Computed values

Compound & Space group & Theory & Result \\
\hline
monoclinic C4Mo3Nb5 & Cm & optB86b-vdW & electronic DOS in a window of about ±0.4 eV centered on the Fermi energy 0.444 states/eV per atom \\
BaSrAu4 & C2/m & BEEF-vdW & electronic DOS in a window of about ±0.4 eV centered on the Fermi energy 0.359 states/eV per atom \\
orthorhombic Mn3V2 & Fmmm & GGA-PBEsol & electronic DOS in a window of about ±0.4 eV centered on the Fermi energy 1.097 states/eV per atom \\
monoclinic ordered La3As0.5P1.5 & Cm & GGA-PBEsol & electronic DOS in a window of about ±0.4 eV centered on the Fermi energy 0.853 states/eV per atom; maximum zone-centre vibrational frequency of the computational cell 267.9 cm⁻¹; mixing energy relative to La3P2 and La3As2 in the P-3m1 structure 1.610 meV/atom \\